crystal, space group, theory, permittivity at 633 nm (ε1), permittivity at 633 nm (ε2)
Ag2BiSbTe4, P2/m, r2SCAN+rVV10, 14, 81
Sr₂Ag₄In₃Sn, P4̄m2, r2SCAN, -14, 12
Dy2NiSn6, Cmmm, r2SCAN, -4.2, 24
Ba₃Pd₄Zn₇, C2/m, r2SCAN, -7.7, 13
Y2MnGaC, P4/mmm, r2SCAN, 5.0, 17
ErTi₂Ga₄, I4/mmm, r2SCAN, 4.5, 22
Zr₁₀In₃Sb₃, P6̄2m, r2SCAN, 2.3, 22
ScFeB₄, Pbam, r2SCAN, 5.2, 17
V₆WMo₅, Immm, r2SCAN, -0.50, 27
ScHfTi, Cmcm, r2SCAN, 4.7, 27
EuZn₅, P6/mmm, r2SCAN, -1.6, 23
BaPtZnIn₂, P4/nmm, r2SCAN, -11, 17
NaAg₄Br₆, Amm2, r2SCAN+rVV10, 2.6, 0.19
BaRhZn₂, Cmcm, r2SCAN, -4.1, 16
La2Au2SnSi, P3m1, r2SCAN, 1.5, 16
Sc₃Zr₄TaN₈, R3̄m, r2SCAN, -9.7, 1.5
Sr3In4Sn2, C2/m, r2SCAN, 8.7, 28
Sc₃Pt₂Sn₃, P6̄2m, r2SCAN, -0.12, 22
Mg₅Rh₄Pt, P4/mmm, r2SCAN, -8.0, 13
AgAu2In2, Pmmn, r2SCAN, -12, 11
Tm₃Ir, Pnma, r2SCAN, -0.17, 18
Mg₂HfZrRh₄, P4/mmm, r2SCAN, -3.8, 8.2
CaLa2N2, Immm, r2SCAN, 3.0, 3.6
Pd₆GaAl₂, P4₂/mnm, r2SCAN, -7.0, 12
La₂In, Cmcm, r2SCAN, -8.2, 26
Ti3Fe2Sn3, P-62m, r2SCAN, 0.20, 21
YAu₂Si, Cmcm, r2SCAN, 10, 19
CrMn₆SnN₂, P4/mmm, r2SCAN, 2.2, 19
Ca₁₂MgCu₆, Im3̄, r2SCAN, -9.8, 7.7
Sc₃RhGaAl₂Sn₂, Amm2, r2SCAN, 5.3, 21
Ta8Nb, I4/mmm, r2SCAN, -4.3, 6.7
ScCu₆Al, Pm3̄, r2SCAN, 1.5, 27